Calculated properties

Within r2SCAN meta-GGA, NbLiO2F2 [P21/c] is found to have a mean Bader charge (Li) of 0.92 e, a mean Bader charge (Nb) of 2.95 e, a mean Bader charge (O) of -1.16 e and a mean Bader charge (F) of -0.78 e. NiCuTe3 [Cmc21] was studied in r2SCAN meta-GGA, where its shear modulus equals 24.7 GPa, its Young's modulus equals 65.6 GPa, its Poisson ratio equals 0.33, its density equals 7.54 g/cm³, its hydrostatic bulk modulus equals 63.5 GPa and its universal anisotropy index equals 0.40. Within r2SCAN+rVV10, NiTeS [P3m1] is found to have a plasma frequency of 4.32 eV, a rms Fermi velocity of 5.90 ×10⁵ m/s, a resistivity times mean free path of 16.5 ×10⁻¹⁶ Ω m², a lowest plasma frequency of 4.25 eV, a highest plasma frequency of 4.36 eV and a resistivity times mean free path along best axis of 16.1 ×10⁻¹⁶ Ω m². NiCo7 [Fm-3m] was studied in r2SCAN meta-GGA, where its colour CIELAB (L*) equals 83, its colour CIELAB (a*) equals 2, its colour CIELAB (b*) equals 5 and its colour CIELAB (C*) equals 5. Within r2SCAN with spin–orbit coupling, InYLi2Br6 [R3] is found to have a valence spin splitting of 18 meV and a conduction spin splitting of 72 meV. Within r2SCAN meta-GGA, Au4Mg2YCa [P4/mmm] is found to have a bulk modulus of 76 GPa. Within r2SCAN meta-GGA, Ag5Pd4 [I4/mmm] is found to have a nearest neighbours (Ag–Ag) of 2.81 Å and a nearest neighbours (Pd–Ag) of 2.82 Å. Within r2SCAN+U, CoPb2PoO6 [P-1] is found to have a hole mass (at 7° from b) of 1.4 m_e, a hole mass (at 16° from a) of 1.6 m_e and a hole mass (at 17° from the normal to the ab plane) of 9.0 m_e. NaGaO2 [R-3m] was studied in r2SCAN with spin–orbit coupling, where its valence spin splitting equals 0.00 meV, its valence spin splitting coefficient α equals 0.00 eV Å, its conduction spin splitting equals 0.00 meV and its conduction spin splitting coefficient α equals 0.00 eV Å. MnMgCs2Br6 [R-3m] was studied in r2SCAN+U+rVV10, where its formation energy equals -1.76 eV per atom. AlBaGeF [P4/nmm] was studied in r2SCAN meta-GGA, where its field gradient Vzz (Ba) equals -0.34 ×10²¹ V/m², its field gradient's asymmetry (Ba) equals 0.00, its quadrupole coupling size (Ba) equals 1.95 MHz, its highest NQR line (Ba) equals 0.976 MHz, its field gradient Vzz (Al) equals -0.29 ×10²¹ V/m² and its field gradient's asymmetry (Al) equals 0.00. Li2ZnRhF8 [Cmmm] was studied in r2SCAN meta-GGA, where its volume equals 11.1 Å³ per atom. Ga2V5Ti [P-4m2] was studied in r2SCAN meta-GGA, where its electrons per atom (filled shells, Ga 4p) equals 2.8 and its band centre from the Fermi level (filled shells, Ga 4p) equals -2.79 eV. Within r2SCAN meta-GGA, SnZnCaF6 [P312] is found to have a field gradient Vzz (Ca) of 2.58 ×10²¹ V/m², a field gradient's asymmetry (Ca) of 0.00, a quadrupole coupling size (Ca) of 2.55 MHz, a highest NQR line (Ca) of 0.546 MHz, a field gradient Vzz (Zn) of 0.72 ×10²¹ V/m² and a field gradient's asymmetry (Zn) of 0.00. Within r2SCAN+rVV10 shifted to the HSE06 gap, RaSb2F12 [C2] is found to have a refractive index at long wavelengths of 1.46, an electronic permittivity of 2.13, a refractive index at 589 nm of 1.47, a birefringence at long wavelengths of 0.009, a birefringence at 589 nm of 0.009 and a Abbe number of 88. Within r2SCAN meta-GGA, AlMnV6 [Pm-3] is found to have a mean spins with what they induce (V) of 0.42 μB and a mean spins with what they induce (Mn) of 2.42 μB. IrBa6S2Br3 [C2/m] was studied in r2SCAN+rVV10, where its mean Bader charge (Ba) equals 1.29 e, its mean Bader charge (Ir) equals -2.20 e, its mean Bader charge (S) equals -1.49 e and its mean Bader charge (Br) equals -0.87 e. GaAu8 [Immm] was studied in r2SCAN meta-GGA, where its plasma frequency equals 6.83 eV, its rms Fermi velocity equals 10.1 ×10⁵ m/s, its resistivity times mean free path equals 11.1 ×10⁻¹⁶ Ω m², its lowest plasma frequency equals 6.61 eV, its highest plasma frequency equals 7.14 eV and its resistivity times mean free path along best axis equals 10.1 ×10⁻¹⁶ Ω m². Within r2SCAN meta-GGA, GaCu4Mn [Cmmm] is found to have a width of hyperbolic range of 0.00 eV and a mean interband ε2 from 800 to 2500 nm of 19. Within r2SCAN meta-GGA, Ni5Pt2Cu2 [C2/m] is found to have a site moments (Pt) of 0.27 μB and a site moments (Cu) of 0.04 μB. Within r2SCAN meta-GGA, AgCo3La6 [P21/m] is found to have a volume of 28.0 Å³ per atom. Re3Gd2B6 [C2/c] was studied in r2SCAN meta-GGA, where its mean Bader charge (Gd) equals 1.55 e, its mean Bader charge (Re) equals 0.17 e and its mean Bader charge (B) equals -0.60 e. Within r2SCAN meta-GGA, BaPdZnIn [R3m] is found to have a plasma frequency of 4.27 eV, a rms Fermi velocity of 7.40 ×10⁵ m/s, a resistivity times mean free path of 22.2 ×10⁻¹⁶ Ω m², a lowest plasma frequency of 2.16 eV, a highest plasma frequency of 5.00 eV and a resistivity times mean free path along best axis of 16.8 ×10⁻¹⁶ Ω m². Within r2SCAN meta-GGA, Ba2As2O7 [P-1] is found to have a hole mass (at 11° from a) of 22 m_e and a hole mass (at 11° from b) of 37 m_e.